Simulation summary

When a (100)-oriented Al2Ca3Ge3O12 surface [Ia-3d] is calculated with r²SCAN (remark: may be polar), the surface energy is 1.61 J/m².

We ran r²SCAN on a (10-17)-oriented Co4Fe5Ge surface [R-3m] and found that its surface energy is 2.48 J/m².

When the (11-23) surface of Ca4Te3S [R3m] is calculated with r2SCAN+rVV10, the surface energy is 0.46 J/m².

We ran r²SCAN on a (21-1)-oriented surface of CaNb2O6 (calcium metaniobate) [P21/c] and found that its surface energy is 0.96 J/m².